crystal & symmetry & theory & remark & heat of formation [eV per atom] \\
\hline
Mo2Ti2S3Te5 & P3m1 & HSE06 hybrid DFT & doubtful: it includes the strain energy of another functional's geometry & -0.68 \\
Fe4Pt3Mn & Pmmm & DFT (PBEsol) & - & -0.07 \\
Sn5S2SeTe2 & I4mm & WC & doubtful: it includes the strain energy of another functional's geometry & -0.33 \\
Ru3CoPtNi & P4mm & SevenNet-l3i5 (machine-learned potential) & - & 0.13 \\